First-principles data

HfPdNi2Ge2 (P4mm), +3% biaxial strain in the (001) plane, other dimensions held / r2SCAN (remark: doubtful) / resistivity at 300 K 103.7 μΩ cm
CaZnSSe (Pmm2, no. 25) / r2SCAN / calculated smallest direct gap 2.193 eV